Calculations on a dilute Cr solute in C49 TiSi2 (space group Cmcm) with r2SCAN (remark: it replaces Ti) yield a dissolution enthalpy under solute-saturated conditions of 1.27 eV, a solute misfit volume of -2.5 Å³ per solute atom and a solute magnetic moment of 2.2 μ_B.